Within PBEsol, the (110) surface of V4CrIr5 (space group P4/mmm) (7.6 Å film) is found to have a work function of 4.95 eV.
A sheet of Ti₂PS₂ (space group R-3m, no. 166) (2 layers) was studied in r²SCAN+D3(BJ), where its work function equals 5.70 eV.
the (101) WMo₉ surface (space group P4/mmm, no. 123) (9.2 Å film) was studied in WC, where its work function equals 3.47 eV.
the (001) Sr₂Ga₃ surface (space group Cmcm, no. 63) (6.5 Å film) was studied in r²SCAN+D3(BJ), where its work function equals 2.97 eV.
the (100) Sc₂Cu₂In surface (space group P4/mbm, no. 127) (14.3 Å film) was studied in PBEsol, where its work function equals 3.49 eV.
Within WC, the (100) In₆Ga₂Bi surface (space group C2/m, no. 12) (9.6 Å film) is found to have a work function of 3.95 eV.
Bi substituting for Se (next to 3 Ga) in a sheet of GaAlSe2 (25% Bi) was studied in HSE06 (remark: doubtful), where its work function equals 5.26 eV.
Within SOGGA, the (001) surface of FeCo2 (space group C2/m) (11.9 Å film) is found to have a work function of 4.27 eV.
Within PBEsol, the (010) La₃Pd₃Ge surface (space group Imm2, no. 44) (10.8 Å film) is found to have a work function of 3.33 eV.
the (110) Cr₃GaC surface (space group Cmcm, no. 63) (10.9 Å film) was studied in PBEsol, where its work function equals 3.90 eV.
The (101) surface of Ti5In4Al (space group P4/mmm) (8.7 Å film) was studied in r2SCAN, where its work function equals 3.67 eV.
Within PBEsol, Bi_S in a sheet of TiS₂ (1 in 24) (remark: doubtful) is found to have a work function of 5.18 eV.
Within r2SCAN, the (0001) Au₇In₆Sb₂ surface (space group P-3m1, no. 164) (18.7 Å film) (remark: doubtful) is found to have a work function of 3.98 eV.
the (10-11) Y₂Pd₆B surface (space group R-3m, no. 166) (9.7 Å film) was studied in mBEEF, where its work function equals 4.48 eV.
Within r2SCAN, the (11-20) CrTi₂MoN₄ surface (space group P3m1, no. 156) (7.0 Å film) is found to have a work function of 3.74 eV.
the (100) Mo₂N surface (space group Pmmn, no. 59) (7.2 Å film) was studied in PBEsol, where its work function equals 4.12 eV. Experiment gives Mo2N (phase not stated) a work function of 5.33 eV.
the (100) Ta₄Rh₅ surface (space group I4/mmm, no. 139) (8.4 Å film) was studied in r2SCAN, where its work function equals 4.18 eV.
the (110) ZrRuSb surface (space group F-43m, no. 216) (15.5 Å film) was studied in LDA, where its work function equals 4.22 eV.
the (11-20) TaNiCu surface (space group P-6m2, no. 187) (6.2 Å film) was studied in HSE06, where its work function equals 4.81 eV.
Within r2SCAN, the (010) K₂N₂F surface (space group C2/m, no. 12) (5.7 Å film) is found to have a work function of 1.19 eV.
The (110) surface of Nb5In (space group P4/mmm) (9.6 Å film) was studied in r²SCAN+SOC, where its work function equals 4.60 eV.
Within LDA, the (010) MgRh₃In₂ surface (space group Cmmm, no. 65) (20.1 Å film) is found to have a work function of 4.70 eV.
the (110) Sc₃Pd₂Cu surface (space group P4/mmm, no. 123) (4.6 Å film) was studied in r2SCAN, where its work function equals 3.39 eV.
Within HSE06, the (100) Rh₅Ge₃ surface (space group Pbam, no. 55) (10.8 Å film) is found to have a work function of 4.53 eV.